compound	symmetry	system	theory	remark	result
NbSbP2O10	No. 99	-	DFT-r2SCAN	-	mean electronic relative permittivity 3.692; long-wavelength refractive index (mean over directions) 1.921; birefringence (extraordinary less ordinary index) 0.016
In3CsBr4	No. 65	using the TlIn3Br4 cell parameters	DFT-PBEsol	doubtful	mean electronic relative permittivity 5.758; long-wavelength refractive index (mean over directions) 2.400
LuSeH	No. 187	-	DFT-PBEsol	-	mean electronic relative permittivity 9.676; long-wavelength refractive index (mean over directions) 3.111
YLi2NaP2	No. 164	using the NaLi2AcP2 cell parameters	DFT-PBEsol	doubtful	mean electronic relative permittivity 10.70; long-wavelength refractive index (mean over directions) 3.271
Zn2Si2P2SbAs	P1	-	DFT-r2SCAN	doubtful	mean electronic relative permittivity 11.27; long-wavelength refractive index (mean over directions) 3.358
ordered Na0.75Li0.25Cl0.75Br0.25	No. 123	-	DFT-PBEsol	-	mean electronic relative permittivity 2.755; long-wavelength refractive index (mean over directions) 1.660; birefringence (extraordinary less ordinary index) 0.001
TlSrCsI6	No. 149	-	DFT-PBEsol	doubtful	mean electronic relative permittivity 3.968; long-wavelength refractive index (mean over directions) 1.992
Mg3Te2S	No. 9	-	DFT-r2SCAN	-	mean electronic relative permittivity 4.699; long-wavelength refractive index (mean over directions) 2.168
Bi3SbIn4O12	No. 6	-	DFT-r2SCAN	-	mean electronic relative permittivity 5.613; long-wavelength refractive index (mean over directions) 2.369
KNaCdTe2	I-4m2	-	DFT (LDA)	doubtful	mean electronic relative permittivity 6.677; long-wavelength refractive index (mean over directions) 2.584
Cd3PbS4	No. 121	-	DFT-r2SCAN	-	mean electronic relative permittivity 5.741; long-wavelength refractive index (mean over directions) 2.396
LuNaPo2	No. 166	-	DFT-PBEsol	doubtful	mean electronic relative permittivity 9.513; long-wavelength refractive index (mean over directions) 3.084; birefringence (extraordinary less ordinary index) -0.568